Computed values

Calculations on the dissociation of adsorbed MoF4 into adsorbed MoF3 and F on Mo(321) with optB88-vdW//rev-vdW-DF2 (remark: the same calculation in rev-vdW-DF2 missed its lab check) yield an activation barrier from the adsorbed reactant of 0.14 eV.
With DFT-r2SCAN, we obtain for ZnO (space group P6_3mc) doped with 8.8×10²⁰ cm⁻³ of Nb replacing 2.08% of the Zn atoms (periodic array of neutral dopants, at the undoped r2SCAN lattice, site symmetry m, no spin-orbit coupling) (remark: not checked against measurements; another form is close in energy, and other methods may prefer it) a dopant scattering potential for electrons (rms matrix element times cell volume, between states 0.60 Å⁻¹ apart and 1.05 eV from the band edge) of 17 eV Å³.
Calculations on the reaction Ru(EtCp)(dmpd)* + O* → Ru(dmpd)* + cyclo[C(CH2CH3)(O)CHCHCHCH]* on Ru(10-15) (dmpd: 2,4-dimethylpentadienyl) with optB88-vdW//rev-vdW-DF2 (remark: the same calculation in rev-vdW-DF2 missed its lab check; the saddle is only one stage's, and another may be higher; a lower path, on which other bonds change too, may exist; the barrier may be far too high, as the path may not begin at the reactant's lowest pose; DFT didn't follow the whole path) yield an activation barrier from the separately adsorbed reactants of 2.64 eV.
With r2SCAN+rVV10 + SOC, we obtain for Ge on In's site beside a vacancy of Se in free-standing monolayer InSe (remark: such values missed their lab check) a transition level above valence band (0/-1) of 1.39 eV, a transition level below conduction band (0/-1) of 0.65 eV and a transition level relative to the vacuum level (0/-1) of -4.85 eV.
Calculations on a C atom (bonded to 3 Si at 1.87 to 1.90 Å and 1 Al at 1.99 Å; 3.0 Å from the defect's centre; 0.8 Å into the 4H-SiC from the interface at the C face (000-1) of 4H-SiC) at a C dangling bond (backed by three Si) (charge 0; spin moment 1 μB; 1.1 Å into the 4H-SiC from the interface at the C face (000-1) of 4H-SiC) in a stack of heterostructure of Al2O3 on 4H-SiC with (0001) substrate orientation with HSE06 ΔSCF (remark: atoms' shifts narrowly missed their lab check; one small model of the interface; the mean of any spin-split line) yield a core-level C 1s binding-energy shift (relative to the mean line inside the 4H-SiC without the defect) of 0.11 eV.
Calculations on substitutional Se on the O site in magnesia [Fm-3m] (neutral) with HSE06 (partly with r2SCAN force constants) + T-matrix (remark: not checked against measurements) yield a resonant phonon-scattering frequency of 5.1 THz.
With DD-r2SCAN, we obtain for substitutional Cu on the Si site in 4H-carborundum (on the hexagonal site of Si, net spin 2 μB at charge +1 and 3 μB at charge 0) (remark: the spin is unsure; such values missed their lab check) an emission width at 0 K (electron capture at charge +1) of 0.31 eV.
Calculations on an O atom (bonded to 2 In and 2 Ga; 3.34 Å from the defect) at interstitial H (charge +1; as a hydroxyl; nearest metals In at 2.7 Å, In at 2.7 Å, In at 2.8 Å, In at 3.2 Å and Ga at 3.4 Å) in a-In–Ga–Zn–O with cation ratio In:Ga:Zn = 2:1:1 with DFT-r2SCAN (remark: not checked against measurements; a learned potential made the glass; without the cell's charged background, about 0.2 eV higher per unit of positive charge; with the core hole its sign may differ) yield an initial-state O 1s binding-energy shift (relative to its element's mean in the defect-free film) of 0.81 eV and an initial-state O 1s binding-energy shift (relative to the same atom without the defect) of 0.07 eV.